DFT results

- WSSe (space group Cm), sheet, 1 layer: DFT-PBE harmonic average of the effective mass of holes over crystal directions 0.458 m0
- W2MoSe3Te3 (space group Cm): DFT (LDA) harmonic average of the effective mass of holes over crystal directions 1.280 m0
- Mo2SeS3, atomically thin sheet: RPBE harmonic average of the effective mass of holes over crystal directions 0.600 m0
- SnZr2HfS8 (space group Cm), atomically thin sheet, layer count 1: r2SCAN+D3(BJ) harmonic average of the effective mass of holes over crystal directions 0.411 m0
- Ti2HfSi3C6 (space group P31m): DFT-PBE harmonic average of the effective mass of holes over crystal directions 1.070 m0, Hill shear modulus 75.91 GPa, aggregate Young's modulus Y (VRH) 198.6 GPa, ω_max(Γ) of the simulation cell 773.4 cm⁻¹, enthalpy of mixing ΔH_mix from the P3m1 end members HfSiC2 and TiSiC2 -7.235 meV per atom, Voigt-Reuss-Hill Poisson ratio ν_VRH 0.308
- CdGeP2 chalcopyrite: DFT-PBEsol harmonic average of the effective mass of holes over crystal directions 0.149 m0, ω_max(Γ) of the simulation cell 377.1 cm⁻¹
- ScCl3 (space group R-3), atomically thin sheet, 4L: DFT (LDA) harmonic average of the effective mass of holes over crystal directions 3.395 m0
- Mg2CdHg2S2Te3 (space group Cm): DFT (r2SCAN) harmonic average of the effective mass of holes over crystal directions 0.474 m0